PBEsol+SOC gives monoclinic Hf₂Co₃Ni₄ (#12) ((010) plane strained biaxially by -2.4%) a net spin moment of 0.32 Bohr magnetons per atom. r²SCAN gives hexagonal GdGa₂ (#191) (uniaxial [11̄00] strain of +2%) a net spin moment of 2.43 Bohr magnetons per atom. r²SCAN gives orthorhombic Co₂InAg₃Ru₄ (#38) a net spin moment of 1.04 Bohr magnetons per atom. PBEsol+SOC predicts that trigonal PbMn₂S₆ (#162) (remark: not the ground state) has a net spin moment of 0.50 Bohr magnetons per atom. MS-B86bl predicts that hexagonal Co₄AgNi (#187) has a net spin moment of 1.28 Bohr magnetons per atom. r2SCAN-L gives cubic RhFe₇ (#225) (same cell size and shape as RhNi₇) a net spin moment of 2.25 Bohr magnetons per atom. AM05 gives cubic NbV₄Co (#216) a net spin moment of 0.29 Bohr magnetons per atom. PBEsol predicts that rhombohedral ScBi₂FeO₆ (#148) (same cell size and shape as TiBi₂FeO₆) (remark: doubtful: the cells may be in different spin or electronic states, so their differences needn't come from the stated change) has a net spin moment of 0.10 Bohr magnetons per atom.